Formula  Symmetry  System  Method  Remark  Result
Al$_2$Cu$_3$O$_6$Y  C2/m  -  PBE+U  doubtful  hole mass (harmonic mean over directions) 2.118 m_e
germanium disulphide (GeS$_2$)  Ibam  +1.2% biaxial strain in the (001) plane  r2SCAN+D3(BJ)  -  hole mass (harmonic mean over directions) 1.971 m_e; energy relative to the unstrained cell 0.513 meV/atom; mean in-plane stress, positive in tension 0.255 GPa
SbTaCl8  Cmmm  at 1 GPa  optB88-vdW  -  hole mass (harmonic mean over directions) 1.127 m_e
O$_6$Sr$_2$TiZr  Amm2  -  WC  doubtful  hole mass (harmonic mean over directions) 1.244 m_e
cubic perovskite lead(II) zirconate  -  -  WC  doubtful  hole mass (harmonic mean over directions) 1.714 m_e
ordered Ge$_{0.5}$Si$_{0.5}$O$_2$  P6$_3$  at 12 GPa  DFT (PBEsol)  -  hole mass (harmonic mean over directions) 1.874 m_e
scandium orthoaluminate (ScAlO$_3$)  R32  -  DFT (PBEsol)  -  hole mass (harmonic mean over directions) 2.586 m_e
lutetium orthotantalate (LuTaO$_4$)  Pmn2$_1$  -  DFT (LDA)  doubtful  hole mass (harmonic mean over directions) 4.133 m_e
GaO$_3$Sc  R3c  -  mBJ  -  hole mass (harmonic mean over directions) 2.371 m_e
magnesium metastannate (MgSnO$_3$)  R32  -  DFT (PBE)  -  hole mass (harmonic mean over directions) 2.149 m_e
BiAl3O6  Pm  -  DFT (PBE)  -  hole mass (harmonic mean over directions) 1.016 m_e
CaO$_6$SrTiZr  P$\bar{4}$2c  +2% uniaxial strain along [001]  DFT (LDA)  -  hole mass (harmonic mean over directions) 1.017 m_e; energy relative to the unstrained cell 4.715 meV/atom; uniaxial stress, positive in tension 6.070 GPa